First-principles data

MgS₂O₇ (magnesium pyrosulfate) (No. 2); r2SCAN; formation energy -1.79 eV/atom
O9 Si4 Sr1 (No. 5); HSE06; formation energy -2.96 eV/atom
Hf2 O7 Te1 (No. 14); r2SCAN; formation energy -2.60 eV/atom
Mo3 O12 V2 (No. 29); r²SCAN+U; formation energy -2.11 eV/atom
Hf2 N5 Y3 (No. 12); r2SCAN; formation energy -1.97 eV/atom
Al3 P35 Sr18 Zn34 (No. 156); LAK; formation energy -0.81 eV/atom
As23Se2S24Br23 (P1), no spin; HSE06+D3; formation energy -0.26 eV/atom
Cd2Ni(BF4)2F6 (P-3); r²SCAN+rVV10; formation energy -2.56 eV/atom
B1 Pd6 Zn2 (No. 87); r2SCAN; formation energy -0.42 eV/atom
Bi8 Lu3 Pb1 Sc4 Te24 (No. 160); r²SCAN+rVV10; formation energy -0.76 eV/atom
In2 N3 Sc2 Ta2 (No. 164); r2SCAN; formation energy -1.25 eV/atom
C6 Ta1 Zr5 (No. 12); r2SCAN; formation energy -0.98 eV/atom
Cs1 La1 S2 (No. 194); r²SCAN+rVV10; formation energy -2.20 eV/atom
Rb2CaSiO4 (I-4); HSE06; formation energy -2.50 eV/atom
As2 Mn1 O6 (No. 193); r2SCAN; formation energy -1.50 eV/atom
Ge1 Nd1 Pb1 (No. 63); r2SCAN; formation energy -0.65 eV/atom